First-principles data

Calculations on HfTa5C6 in C2/m with r2SCAN meta-GGA yield an energy of fluorine adsorption with the regularized-restored SCAN (r²SCAN) functional of -1.872 eV.
Calculations on a (001) slab of orthorhombic Ti2Be2Ga in Cmmm (slab: large) with BEEF-vdW, on RPBE's structures yield a ΔE_ads of H* (DFT, BEEF-vdW) of -1.07 eV.
Calculations on triclinic Lu8CoGe3O20 in P1 with HSEsol yield a volume per atom of 13.2 Å³ per atom.
With r2SCAN meta-GGA, we obtain for perovskite InCrO3 a volume per atom of 10.5 Å³ per atom.